First-principles data

Q: What does HSE06 give for tetragonal NiAuIn2 in P4/mmm (at 10 GPa) (remark: doubtful: it relaxed to a cell whose proportions differ from the given one's by over 8%)?
A: The lowest optical-branch frequency at the BZ center (negative for an imaginary mode) is 78.22 1/cm.

Q: What does r2SCAN+D3(BJ) give for orthorhombic Rb2Cu2OSe in Amm2?
A: The lowest optical-branch frequency at the BZ center (negative for an imaginary mode) is -29.64 1/cm, the mean electronic dielectric constant ε_∞ is 3.962 and the orientationally averaged refractive index in the long-wavelength limit is 1.990.

Q: What does HSE06 give for rhombohedral Na4ZnAs2 in R-3m?
A: The lowest optical-branch frequency at the BZ center (negative for an imaginary mode) is 38.37 1/cm.

Q: What does vdW-DF-cx give for orthorhombic Ba2PtO4 in Pbam?
A: The lowest optical-branch frequency at the BZ center (negative for an imaginary mode) is 48.23 1/cm.

Task: estimate the r2SCAN+D3(BJ) result for h-gallium telluride (+5.4% shear strain between [11-20] and [1-100]).
Answer: lowest optical-branch frequency at the BZ center (negative for an imaginary mode) 14.87 1/cm

Q: What does PET-OMAD-S (machine-learned potential) give for tetragonal Mg4GaSn in P4/mmm?
A: The lowest optical-branch frequency at the BZ center (negative for an imaginary mode) is 80.01 1/cm.

Task: estimate the PET-OMat-S (machine-learned potential) result for trigonal Ta5NbCN2 in P3m1.
Answer: lowest optical-branch frequency at the BZ center (negative for an imaginary mode) 40.86 1/cm

Q: What does PBEsol give for CsLiMgS2 in C2/m?
A: The lowest optical-branch frequency at the BZ center (negative for an imaginary mode) is 43.50 1/cm, the mean electronic dielectric constant ε_∞ is 4.023 and the orientationally averaged refractive index in the long-wavelength limit is 2.006.

Task: estimate the HSE12 result for cubic NbRhCu4 in F-43m (at 3 GPa).
Answer: lowest optical-branch frequency at the BZ center (negative for an imaginary mode) 89.57 1/cm

Q: What does PBEsol give for orthorhombic LuO3 in Cmcm (-2% biaxial strain in the (001) plane)?
A: The lowest optical-branch frequency at the BZ center (negative for an imaginary mode) is -248.3 1/cm.

Task: estimate the HISS result for stannite copper zinc germanium sulfide.
Answer: lowest optical-branch frequency at the BZ center (negative for an imaginary mode) 86.72 1/cm

Task: estimate the PET-MAD-S 1.6 (machine-learned potential) result for Hf2NbN3 in Immm.
Answer: lowest optical-branch frequency at the BZ center (negative for an imaginary mode) -92.35 1/cm

Task: estimate the PBEsol result for In4BiSb2Se in I-42m (+1% biaxial strain in the (100) plane).
Answer: lowest optical-branch frequency at the BZ center (negative for an imaginary mode) 29.97 1/cm

Q: What does PBEsol give for tetragonal RbMgH2F in P4/mmm (+2.25% uniaxial strain along [110])?
A: The lowest optical-branch frequency at the BZ center (negative for an imaginary mode) is 143.4 1/cm, the mean electronic dielectric constant ε_∞ is 3.116 and the orientationally averaged refractive index in the long-wavelength limit is 1.765.

Task: estimate the PBEsol result for Pb2SnSTe2 in P3m1.
Answer: lowest optical-branch frequency at the BZ center (negative for an imaginary mode) 32.06 1/cm

Task: estimate the PET-OMAD-S (machine-learned potential) result for triclinic AgInSnTe3Se in P1.
Answer: lowest optical-branch frequency at the BZ center (negative for an imaginary mode) 39.05 1/cm

Task: estimate the r²SCAN result for rhombohedral Zn5Sn3Se8 in R-3m.
Answer: lowest optical-branch frequency at the BZ center (negative for an imaginary mode) -48.36 1/cm

Q: What does PBEsol give for TiIrPdCu in F-43m?
A: The lowest optical-branch frequency at the BZ center (negative for an imaginary mode) is 150.7 1/cm.

Q: What does r²SCAN give for tetragonal Ta2Ti2Ru in I4/mmm?
A: The lowest optical-branch frequency at the BZ center (negative for an imaginary mode) is 97.43 1/cm.

Task: estimate the PET-OMat-S (machine-learned potential) result for cubic FeNbF6 in Fm-3m (+1% biaxial strain in the (001) plane, other dimensions held).
Answer: lowest optical-branch frequency at the BZ center (negative for an imaginary mode) 23.49 1/cm

Task: estimate the r²SCAN result for monoclinic CuCdAlS3 in Cm (+2% biaxial strain in the (001) plane, other dimensions held).
Answer: lowest optical-branch frequency at the BZ center (negative for an imaginary mode) 62.94 1/cm

Q: What does PBEsol give for Mg2Ge4S3Se3 in Cm?
A: The lowest optical-branch frequency at the BZ center (negative for an imaginary mode) is -33.28 1/cm.

Q: What does LDA give for trigonal GaSnSb in P-3m1?
A: The lowest optical-branch frequency at the BZ center (negative for an imaginary mode) is 32.96 1/cm.

Task: estimate the HISS result for ZnSiN2 in I-42d (-1% biaxial strain in the (110) plane).
Answer: lowest optical-branch frequency at the BZ center (negative for an imaginary mode) 197.2 1/cm

Task: estimate the HSE06 result for rhombohedral Ti2GaO in R3m.
Answer: lowest optical-branch frequency at the BZ center (negative for an imaginary mode) 122.4 1/cm

Q: What does r²SCAN give for rhombohedral Ba2AuO2Br in R-3m?
A: The lowest optical-branch frequency at the BZ center (negative for an imaginary mode) is 42.72 1/cm, the mean electronic dielectric constant ε_∞ is 3.594, the orientationally averaged refractive index in the long-wavelength limit is 1.896 and the n_e − n_o is 0.014.

Task: estimate the r²SCAN result for orthorhombic PbSi4C in Imm2.
Answer: lowest optical-branch frequency at the BZ center (negative for an imaginary mode) 75.93 1/cm

Q: What does EAM (force field) give for ZrTi2Ag in P4/mmm?
A: The lowest optical-branch frequency at the BZ center (negative for an imaginary mode) is 103.1 1/cm.

Task: estimate the r²SCAN result for Sr2PtAl in R3m (+2% uniaxial strain along [11-20], other dimensions held).
Answer: lowest optical-branch frequency at the BZ center (negative for an imaginary mode) 67.45 1/cm

Task: estimate the PBEsol result for trigonal ordered Cd0.5Zn0.5Se0.5Te0.5 in P3m1 (-1.5% biaxial strain in the (0001) plane).
Answer: lowest optical-branch frequency at the BZ center (negative for an imaginary mode) 22.61 1/cm

Task: estimate the PBEsol result for triclinic GaB4As3PSb in P1 (-0.8% uniaxial strain along [100]).
Answer: lowest optical-branch frequency at the BZ center (negative for an imaginary mode) 143.1 1/cm, mean electronic dielectric constant ε_∞ 11.47 and orientationally averaged refractive index in the long-wavelength limit 3.386

Task: estimate the r²SCAN result for monoclinic NaLa2TaO6 in P2_1/c (-0.8% biaxial strain in the (010) plane).
Answer: lowest optical-branch frequency at the BZ center (negative for an imaginary mode) 63.98 1/cm, mean electronic dielectric constant ε_∞ 4.208 and orientationally averaged refractive index in the long-wavelength limit 2.051